First-principles data

crystal & space group & theory & electrons part of thermal expansion [ppm/K] \\
\hline
RhSi & Pnma & r2SCAN meta-GGA & 0.2 \\